Simulation summary

DFT-r2SCAN run on Ni3Si4Y2Zn in P-4m2 finished: absorption of a small sphere in water (400 to 700 nm) = 16 μm²/μm³, absorption of a small sphere in water (700 to 1350 nm) = 8.7 μm²/μm³